formula & symmetry & case & method & remark & result \\
\hline
(1 1 0)-oriented VAu$_{8}$ surface & I4/mmm & 18.5 Å film & DFT (PBEsol) & not the ground state & near-Fermi-level density of states (DOS, window half-width ≈ 0.2 eV) 0.753 states/eV per atom; spin polarization P close to the Fermi level 44.01 %; maximum spin magnetic moment on a single atom 2.361 μB \\
Ti2Ni2Sn & P42/mnm & (100) surface, 6.7 Å film & GAM & - & near-Fermi-level density of states (DOS, window half-width ≈ 0.2 eV) 0.968 states/eV per atom \\
WMoCr & P3m1 & - & r2SCAN meta-GGA & - & near-Fermi-level density of states (DOS, window half-width ≈ 0.2 eV) 0.517 states/eV per atom \\
CrRh$_{2}$ & - & (010) film, about 14 Å thick ({10-10} on the underlying hexagonal axes), with Ir for the outermost Rh & vdW-DF3-opt2 & - & near-Fermi-level density of states (DOS, window half-width ≈ 0.2 eV) 1.273 states/eV per atom \\
TaRu2Ge & - & (100) film, about 8 Å thick (on the ordered crystal's own axes) & HSE06 hybrid DFT & - & near-Fermi-level density of states (DOS, window half-width ≈ 0.2 eV) 0.625 states/eV per atom \\
Ba2Pt2Al & R-3m & - & r²SCAN+D3(BJ) & - & near-Fermi-level density of states (DOS, window half-width ≈ 0.2 eV) 0.685 states/eV per atom \\
(11$\bar{2}$0)-oriented RuIrPd surface & P3m1 & 4.1 Å film & r2SCAN meta-GGA & - & near-Fermi-level density of states (DOS, window half-width ≈ 0.2 eV) 1.375 states/eV per atom \\
Ta$_{4}$Mo & - & (001) film, about 8 Å thick ({100} on the underlying cubic axes), with V for the outermost Ta & DFT-LDA & - & near-Fermi-level density of states (DOS, window half-width ≈ 0.2 eV) 1.031 states/eV per atom \\